Calculated properties

According to LAK on r²SCAN geometries, a Zn atom (bonded to 4 O; 3.39 Å from the defect) at an O vacancy holding one H (charge -1; as H on metal; the missing O was bonded to 2 Ga and 1 Zn; nearest metals Ga at 1.9 Å, Zn at 2.1 Å, Ga at 2.7 Å, Ga at 3.1 Å and Zn at 3.4 Å) in am-InGaZnO$_4$ (remark: such values missed their lab check; a learned potential made the glass; it may ionize in a larger cell; metals trap two of the electrons, and in HSE06 such forms are almost never as stable as charge +1) has a ⁶⁷Zn C_Q of 26.6 MHz.